HSE03 predicts that AlB₂P₂As (Imm2) has a computed E_gap of 0.75 eV.
HSE06@PBE predicts that BaCa₂Sb₂(11-20) (P-3m1) (t_film = 5.1 Å) has a computed E_gap of 1.82 eV.
DFT (PBE) gives CdInAlO₄ (R3m) a formation enthalpy of -1.85 eV/atom.
vdW-DF2 gives CoCuGe₂(100) (Pmn2₁) (t_film = 7.0 Å) a work function Φ of 4.60 eV.
PW91 predicts that β-NaFeO2-type MgSiN₂(100) (t_film = 13.3 Å) has an E_vac − E_VBM of 4.82 eV.
DFT-LDA predicts that a sheet of HfTe2 (P-3m1) (3 layers) has a work function Φ of 5.02 eV.
DFT (PBE) predicts that a film with its surfaces parallel to the (110) planes of NiFe (thickness ≈ 9 Å, indexed as {100} in the underlying cubic cell, Mn substituted for the outermost Fe) has a total magnetic moment per atom of 1.93 Bohr magnetons per atom.
DFT (PBEsol) predicts that Co substituting for Pt in half-Heusler TiPtGe (F-43m) (1 in 8) (remark: doubtful) has a M_tot per cell of 0.045 μB and a largest local spin magnetic moment μ_spin of 0.004 μB.